{"compound": "Li3TaSe2Te2", "space_group": "Cmm2", "method": "DFT-HSE06", "calculated lowest direct band-gap energy E_dir [eV]": 3.128}
{"compound": "CH4", "space_group": "C2/c, #15", "system": "at p = 2 GPa", "method": "HSE06+BSE", "binding energy of the first direct exciton [eV]": 1.390, "energy of the lowest optically active exciton [eV]": 8.155, "real part of the complex refractive index at 589 nm with excitonic effects": 1.607}
{"compound": "Ba5Mg", "space_group": "P4/mmm, #123", "method": "DFT-PBEsol", "lowest zone-center optical phonon frequency (negative if imaginary) [cm-1]": 29.79}
{"compound": "β-cristobalite SiO2", "space_group": "I-42d, #122", "system": "+3% biaxial strain parallel to (110)", "method": "DFT-PBEsol", "total energy per atom referenced to zero strain [meV per atom]": 6.878, "average in-plane stress (σxx + σyy)/2 (tensile > 0) [GPa]": 2.355}
{"compound": "AgCuZn2", "space_group": "P4/mmm, #123", "method": "PET-OMAD-S (machine-learned potential)", "enthalpy of formation [eV/atom]": -0.1}
{"compound": "Li2Al2SeTe3", "space_group": "C2, #5", "method": "TASK", "remark": "doubtful", "hole conductivity effective mass (directional harmonic mean) [m_e]": 0.613}
{"compound": "Rb2SiGeH6", "space_group": "Pm, #6", "method": "MACE-MPA-0+D3(BJ) (machine-learned potential)", "enthalpy of formation [eV/atom]": -0.2}
{"compound": "GaAl2N2P", "space_group": "Cm, #8", "system": "+2.4% biaxial strain parallel to (100)", "method": "DFT-r2SCAN", "volume per atom [Å3/atom]": 14}
{"compound": "Ag2Ga2SeSTe2", "space_group": "C2, #5", "method": "DFT-PBEsol", "volume per atom [Å3/atom]": 26}
{"compound": "ZnBeSi2As4", "space_group": "I-4, #82", "method": "PET-MAD-S 1.6 (machine-learned potential)", "arithmetic mean of the Voigt and Reuss shear moduli [GPa]": 51.55, "Young's modulus E in the Hill approximation [GPa]": 125.4, "elastic stiffness coefficient c11 [GPa]": 120.5, "elastic stiffness coefficient c12 [GPa]": 49.83, "elastic stiffness coefficient c13 [GPa]": 50.04, "elastic stiffness coefficient c33 [GPa]": 121.5}
{"compound": "NiSe6IBr", "space_group": "P1", "method": "rVV10", "bulk modulus [GPa]": 22}
{"compound": "Nb3MoS8", "space_group": "R3m", "method": "vdW-DF3-opt2", "volume per atom [Å3/atom]": 19}